First-principles data

According to DFT-HSE06, Mg on Zr's site next to a vacancy of O in monoclinic ZrO2 [P21/c] (charge +1, spin 1/2, on the O site with 3 Zr at a mean 2.09 Å, about C1 symmetry, nucleus: O with 1 Mg at 2.19 Å and 2 Zr at 2.21 to 2.31 Å, with the most spin) (remark: this charge is never the stable one) has a principal component of A(¹⁷O) with the smallest absolute value of 79.5 MHz, an intermediate-magnitude principal value of the ¹⁷O hyperfine tensor of 80.9 MHz, a ¹⁷O principal hyperfine coupling constant (largest in magnitude) of -293 MHz and a core-polarisation term of the isotropic ¹⁷O HFCC of 107 MHz.
According to DFT-HSE06, the C-Cu pair (C_O–Cuᵢ) in monoclinic hafnium oxide [P2₁/c] (charge 0, spin 1/2, on the O site with 4 Hf at a mean 2.20 Å, about C1 symmetry, nucleus: O with 4 Hf at 2.11 to 2.27 Å, 2.73 Å from the atom with the most spin) has a principal component of A(¹⁷O) with the smallest absolute value of -5.35 MHz, an intermediate-magnitude principal value of the ¹⁷O hyperfine tensor of -5.49 MHz, a ¹⁷O principal hyperfine coupling constant (largest in magnitude) of -13.6 MHz and a core-polarisation term of the isotropic ¹⁷O HFCC of 2.00 MHz.
According to DFT-HSE06, the Al-N pair (Al_Ge–N_O) in quartz-type germanium dioxide (charge 0, spin 1, about C1 symmetry, nucleus: O with 2 Ge at 1.75 Å, 3.18 Å from the atom with the most spin) has a principal component of A(¹⁷O) with the smallest absolute value of -1.64 MHz, an intermediate-magnitude principal value of the ¹⁷O hyperfine tensor of -1.68 MHz, a ¹⁷O principal hyperfine coupling constant (largest in magnitude) of -4.50 MHz and a core-polarisation term of the isotropic ¹⁷O HFCC of 0.52 MHz.
According to DFT-HSE06, an interstitial Pt atom (Ptᵢ) in corundum (alumina) (charge -1, spin 1/2, about C1 symmetry, nucleus: O with 3 Al at 1.81 to 1.94 Å and 1 Pt at 2.23 Å, 2.23 Å from the atom with the most spin) (remark: this charge is never the stable one) has a principal component of A(¹⁷O) with the smallest absolute value of -79.1 MHz, an intermediate-magnitude principal value of the ¹⁷O hyperfine tensor of -79.7 MHz, a ¹⁷O principal hyperfine coupling constant (largest in magnitude) of -152 MHz and a core-polarisation term of the isotropic ¹⁷O HFCC of 19.4 MHz.
According to DFT-HSE06, Hf-site Ti (Ti_Hf) in hafnon (hafnium silicate) (charge -2, spin 1, about Cs symmetry, nucleus: O with 1 Si at 1.60 Å, 1 Hf at 2.05 Å and 1 Ti at 2.30 Å, 2.3 Å from the atom with the most spin, mean of 2 alike) has a principal component of A(¹⁷O) with the smallest absolute value of -1.04 MHz, an intermediate-magnitude principal value of the ¹⁷O hyperfine tensor of -2.22 MHz, a ¹⁷O principal hyperfine coupling constant (largest in magnitude) of -3.03 MHz and a core-polarisation term of the isotropic ¹⁷O HFCC of 0.17 MHz.
At the DFT-HSE06 level, the F-Zn pair (F_O–Zn_In) in cubic indium oxide (charge +1, spin 1/2, on the In site with 6 O at a mean 2.19 Å, about C1 symmetry, nucleus: O with 1 Zn at 2.06 Å and 3 In at 2.22 to 2.38 Å, with the most spin) shows a principal component of A(¹⁷O) with the smallest absolute value of 22.5 MHz, an intermediate-magnitude principal value of the ¹⁷O hyperfine tensor of 23.1 MHz, a ¹⁷O principal hyperfine coupling constant (largest in magnitude) of -186 MHz and a core-polarisation term of the isotropic ¹⁷O HFCC of 61.2 MHz.
According to DFT-HSE06, the Ga-S pair (Ga_Si–S_O) in quartz (silica) [P3₂21] (charge 0, spin 1/2, about C1 symmetry, nucleus: O with 2 Si at 1.59 to 1.62 Å, 3.02 Å from the atom with the most spin) has a principal component of A(¹⁷O) with the smallest absolute value of 1.97 MHz, an intermediate-magnitude principal value of the ¹⁷O hyperfine tensor of 2.04 MHz, a ¹⁷O principal hyperfine coupling constant (largest in magnitude) of -12.1 MHz and a core-polarisation term of the isotropic ¹⁷O HFCC of 3.71 MHz.
At the DFT-HSE06 level, the Sr-vacancy pair (Sr_Hf–V_O) in ordered Hf₀.₅Zr₀.₅O₂ [Pc] (polar orthorhombic phase, Hf and Zr in alternate (001) planes, charge -1, spin 1/2, on the O site with 2 Hf and 1 Zr at a mean 2.11 Å, about C1 symmetry, nucleus: O with 2 Hf at 2.09 to 2.33 Å and 2 Zr at 2.16 to 2.24 Å, 2.24 Å from the atom with the most spin) shows a principal component of A(¹⁷O) with the smallest absolute value of -10.2 MHz, an intermediate-magnitude principal value of the ¹⁷O hyperfine tensor of -10.4 MHz, a ¹⁷O principal hyperfine coupling constant (largest in magnitude) of -25.0 MHz and a core-polarisation term of the isotropic ¹⁷O HFCC of 3.06 MHz.
According to DFT-HSE06, the Al-H pair (Al_Ti–Hᵢ) in rutile titanium dioxide [P4₂/mnm] (charge -1, spin 1/2, about C1 symmetry, nucleus: O with 3 Ti at 1.88 to 2.03 Å, 2.03 Å from the atom with the most spin) has a principal component of A(¹⁷O) with the smallest absolute value of 0.66 MHz, an intermediate-magnitude principal value of the ¹⁷O hyperfine tensor of 7.51 MHz, a ¹⁷O principal hyperfine coupling constant (largest in magnitude) of 8.92 MHz and a core-polarisation term of the isotropic ¹⁷O HFCC of -1.05 MHz.
At the DFT-HSE06 level, Ir on Zn's site in wurtzite ZnO [P63mc] (charge +2, spin 1/2, about Cs symmetry, nucleus: O with 4 Zn at 1.93 to 1.98 Å, 4.87 Å from the atom with the most spin, mean of 2 alike) (remark: sensitive to the k-mesh) shows a principal component of A(¹⁷O) with the smallest absolute value of -0.90 MHz, an intermediate-magnitude principal value of the ¹⁷O hyperfine tensor of -0.93 MHz, a ¹⁷O principal hyperfine coupling constant (largest in magnitude) of -2.37 MHz and a core-polarisation term of the isotropic ¹⁷O HFCC of 0.32 MHz.
According to DFT-HSE06, the C-Fe pair (C_O–Fe_Ga) in monoclinic gallium oxide (charge +3, spin 2, on the Ga site with 6 O at a mean 2.00 Å and the O site with 3 Ga at a mean 1.87 Å, about Cs symmetry, nucleus: O with 1 C at 1.29 Å and 1 Ga at 1.96 Å, 2.71 Å from the atom with the most spin, mean of 2 alike) has a principal component of A(¹⁷O) with the smallest absolute value of -1.47 MHz, an intermediate-magnitude principal value of the ¹⁷O hyperfine tensor of -1.58 MHz, a ¹⁷O principal hyperfine coupling constant (largest in magnitude) of -5.38 MHz and a core-polarisation term of the isotropic ¹⁷O HFCC of 0.69 MHz.
At the DFT-HSE06 level, Li on Mg's site next to a vacancy of O in MgO [Fm-3m] (charge 0, spin 1/2, about C4v symmetry, nucleus: O with 6 Mg at 2.09 to 2.11 Å, 6.33 Å from the atom with the most spin, mean of 4 alike) shows a principal component of A(¹⁷O) with the smallest absolute value of -1.06 MHz, an intermediate-magnitude principal value of the ¹⁷O hyperfine tensor of -1.08 MHz, a ¹⁷O principal hyperfine coupling constant (largest in magnitude) of -1.44 MHz and a core-polarisation term of the isotropic ¹⁷O HFCC of 0.03 MHz.
At the DFT-HSE06 level, the La-vacancy pair (La_Zr–V_O) in zircon-type ZrSiO₄ (charge +2, spin 1/2, about C1 symmetry, nucleus: O with 1 Si at 1.64 Å and 2 Zr at 2.13 to 2.28 Å, 2.7 Å from the atom with the most spin) (remark: the defect's images may have set the spin's place) shows a principal component of A(¹⁷O) with the smallest absolute value of -2.80 MHz, an intermediate-magnitude principal value of the ¹⁷O hyperfine tensor of -2.90 MHz, a ¹⁷O principal hyperfine coupling constant (largest in magnitude) of -9.95 MHz and a core-polarisation term of the isotropic ¹⁷O HFCC of 1.73 MHz.